Au-Ag-Bi compound Au5Ag4Bi (space group No. 156) / r²SCAN / density of states N(E) averaged over approximately E_F ± 0.2 eV: 0.278 states/eV per atom
α-ditantalum carbide / HSE06 / density of states N(E) averaged over approximately E_F ± 0.2 eV: 0.202 states/eV per atom / Fermi-surface average of v_F: 5.265 10⁵ m/s / Hill shear modulus: 150.0 GPa / Hill-averaged Young's modulus: 381.6 GPa / elastic stiffness constant C11: 503.9 GPa / elastic stiffness constant C12: 184.7 GPa
Hf-Al-Rh compound Hf5AlRh4 (space group No. 123), at 4.5 GPa / BEEF-vdW / density of states N(E) averaged over approximately E_F ± 0.2 eV: 0.791 states/eV per atom
W2CoPtNi2 (space group P4mm) / LDA / density of states N(E) averaged over approximately E_F ± 0.2 eV: 1.093 states/eV per atom / electron spin polarization in an energy window around E_F: -15.58 % / Hill shear modulus: 114.1 GPa / Hill-averaged Young's modulus: 303.3 GPa / elastic stiffness constant C11: 495.9 GPa / elastic stiffness constant C12: 182.0 GPa
SnC (space group Imm2) / rev-vdW-DF2 / density of states N(E) averaged over approximately E_F ± 0.2 eV: 0.240 states/eV per atom
U-Rh-Al compound URhAl (space group No. 189) / optB88-vdW / density of states N(E) averaged over approximately E_F ± 0.2 eV: 1.589 states/eV per atom / electron spin polarization in an energy window around E_F: 48.34 % / max. atomic spin moment m_s: 1.771 μ_B; vs observed: ordered moment = 0.94 μB (ZrNiAl type, for U, polarized neutron diffraction)
Ge3Si4C3 (space group No. 8), at 12 GPa / PBEsol+D3(BJ) (remark: doubtful: the k-mesh, or the interpolation on it, may be too coarse) / density of states N(E) averaged over approximately E_F ± 0.2 eV: 0.127 states/eV per atom
titanium oxide (Ti4O5) (space group No. 87), biaxial ε_∥ = -2%, (001) plane / HSE12s (remark: doubtful) / density of states N(E) averaged over approximately E_F ± 0.2 eV: 0.199 states/eV per atom